Within DFT-r2SCAN, ordered AlAs0.8Sb0.2 (I-4, tetragonal) (-0.8% uniaxial strain parallel to [001]) is found to have a lattice constant a of 9.153 Å, a lattice constant c of 5.731 Å, a density of 3.848 g/cm³, a mean distance to the nearest neighbour of 2.478 Å, a shortest distance from As to its first shell of neighbours of 2.460 Å and a longest distance from As to its first shell of neighbours of 2.472 Å.

Nb2N2SO (P-1, triclinic) was studied in MACE-MPA-0 (machine-learned potential), where its volume equals 12.7 Å³ per atom.